La3ZnO in Imma
functional: r2SCAN+rVV10
occupation n_5d per La atom: 2.2
occupied La 5d band centre relative to E$_{F}$: -1.55 eV
occupation n_4f per La atom: 0.1
occupied La 4f band centre relative to E$_{F}$: -2.19 eV
occupation n_3d per Zn atom: 9.9
occupied Zn 3d band centre relative to E$_{F}$: -6.92 eV

Y3Pd2 in P4/mbm
functional: DFT-r2SCAN
occupation n_4d per Y atom: 1.9
occupied Y 4d band centre relative to E$_{F}$: -1.99 eV
occupation n_4d per Pd atom: 9.3
occupied Pd 4d band centre relative to E$_{F}$: -3.55 eV